DFT results

According to DFT-r2SCAN, La2Pd3ZnGe4 in P-4m2 has an ε_2^inter(3 eV) of 12 and an ε_2^inter(5 eV) of 7.7. According to DFT-r2SCAN, Sr2AgGe3 in Fmmm has an ε_2^inter(3 eV) of 12 and an ε_2^inter(5 eV) of 7.2.